SevenNet-0 (machine-learned potential) run on YCa8 (space group I4/mmm, no. 139) finished: stiffness matrix element C44 = 9.51 GPa, Voigt-Reuss-Hill Poisson ratio ν_VRH = 0.320, polycrystalline longitudinal sound velocity = 3.865 km s⁻¹, polycrystalline shear wave velocity = 1.987 km s⁻¹, Debye temperature ΘD from the average sound velocity = 192.7 K
DD-r2SCANH run on CeBaN2 (space group P63/mmc, no. 194), neutral N self-interstitial (N(i)), 32-atom supercell finished: calculated widest DOS gap near the Fermi level EF = 0.550 eV, calculated HOMO-LUMO gap = 0.000 eV, M_tot per cell = 1 μ_B, highest spin moment of any atom = 0.231 μ_B
HSE06 hybrid DFT run on MoHfO4 (space group I41/amd, no. 141), neutral antisite Mo on the Hf sublattice (Mo(Hf)), 24-atom host supercell, chemical potentials taken from the elemental phases finished: ΔEf = 5.10 eV
BEEF-vdW run on vacancy-ordered double perovskite cesium tellurium bromide, neutral Cs monovacancy (V(Cs)), 36-atom supercell (remark: doubtful: the cell's symmetry or starting geometry may have kept it from a lower structure) finished: calculated HOMO-LUMO gap = 0.000 eV
vdW-DF-C09 run on La5B2N4O2 (space group P-1, no. 2) finished: density of states N(E) averaged over approximately EF ± 0.4 eV = 0.248 states/eV per atom
r2SCAN meta-GGA run on Rh (space group Fm-3m), Al substituting for Rh, 1 in 27 finished: lattice parameter a = 3.799 Å, avg. dopant–NN distance (12 neighbors) = 2.665 Å, volume change per atom = -0.053 %
HSE06 hybrid DFT run on PtSbAs (space group P213, no. 198) finished: photon energy at which the absorption coefficient reaches 10 μm⁻¹ = 1.100 eV, reflectance R at λ = 589 nm = 52.98 %, optical constant n at 589 nm = 5.268, extinction coefficient k at 589 nm = 2.351, optical constant n at 193 nm = 1.537, extinction coefficient k at 193 nm = 2.364
GGA-PBEsol run on Mo4TaN5 (space group Amm2, no. 38), neutral N monovacancy (V(N)) (site 2 of 5), 50-atom supercell finished: density of states N(E) averaged over approximately EF ± 0.4 eV = 0.457 states/eV per atom
HSE06 hybrid DFT run on Ti3HfO8 (space group Immm, no. 71), neutral O monovacancy (V(O)) (site 2 of 3), 36-atom supercell finished: calculated widest DOS gap near the Fermi level EF = 3.280 eV, calculated HOMO-LUMO gap = 0.000 eV, M_tot per cell = 2 μ_B, highest spin moment of any atom = 0.301 μ_B
PET-OMat-S (machine-learned potential) run on Al4NiPtRu2 (space group P4/mmm, no. 123) finished: enthalpy of formation = -0.79 eV/atom
r2SCAN+rVV10 run on Al4Ga4As7Sb (space group Cm, no. 8), In-on-Al substitution (In(Al)) (site 4 of 4), on 1 of 8 sublattice sites finished: substitution energy = 0.59 eV
r2SCAN+SOC run on Ba2SrAg (space group R3m) finished: density of states N(E) averaged over approximately EF ± 0.4 eV = 1.177 states/eV per atom
rev-vdW-DF2 run on AlIn2Te3 (space group C2/m, no. 12) finished: enthalpy of formation = -0.32 eV/atom
GGA-PBEsol run on LaSr2Te3, (11-20) surface slab, ≈9-Å-thick layer, film plane {110} in the underlying cubic frame finished: work function Φ = 2.90 eV
r2SCAN+D3(BJ) run on InGa6P2As5 (space group Cm), neutral As vacancy (site 4 of 5), 42-atom cell, from the pure elements (remark: doubtful) finished: ΔEf = 3.84 eV
PBEsol+DMFT run on Pt14CoMo (space group P4/mmm, no. 123), neutral antisite Co on the Pt sublattice (Co(Pt)) (site 1 of 5), 32-atom supercell finished: long-time d-shell moment in the paramagnet (maximum over sites) = 1.870 μ_B, largest equal-time local magnetic moment of any d shell = 2.033 μ_B